Formula  Case  Method  Remark  ¹⁷O NMR quadrupolar coupling parameter C_Q [MHz]
a-InGaZnO (In:Ga:Zn = 4:1:1)  O atom (bonded to 2 In, 1 Ga and 1 Zn; 3.92 Å from the defect) at interstitial H (charge +1; as a hydroxyl; nearest metals Zn at 2.4 Å, In at 2.5 Å, In at 2.6 Å, In at 2.7 Å and In at 2.7 Å)  HSE06 on r²SCAN geometries  such values missed their lab check; a learned potential made the glass  1.90